First-principles data

formula & space group & case & method & remark & result \\
\hline
scheelite-type BaMoO4 & I41/a & +2.4% uniaxial strain along [100], other dimensions held & SOGGA11 & - & one-third of the trace of the high-frequency dielectric tensor 3.223; polarization-averaged long-wavelength refractive index 1.795 \\
rhombohedral In2Ga2P3Sb & R3m & - & PET-OMAD-S (machine-learned potential) & - & formation energy -0.19 eV/atom \\
Ca3Zn2Ga & P4/mmm & -0.5% biaxial strain in the (100) plane & HSE06 & without LO-TO splitting & ω_max(Γ) 185 cm^-1 \\
CdPbS2 & P4/mmm & - & HSEsol & - & calculated energy band gap 0.00 eV \\